- surface-fluorinated (-111)-oriented monoclinic HfO2 (fluorine areal density 18.3 nm⁻²), surface Hf atom (bonded to 3 O and 4 F, and to F of the adsorbate; 2.0 Å below the adsorbate-free surface's top heavy atom) beside reacted SF4 (split into F3S (with no bond to the surface) and F (on Hf)), coverage 0.76 per nm²: r2SCAN+rVV10 (remark: the surface is metastable, as it has a lower form; other products may be lower) minimum bond distance r_min(Hf–O) 1.98 Å, largest bond length d(Hf–O) 2.28 Å, minimum bond distance r_min(Hf–F) 2.05 Å, largest bond length d(Hf–F) 2.45 Å, length of the Hf-F bond to the adsorbed species 2.04 Å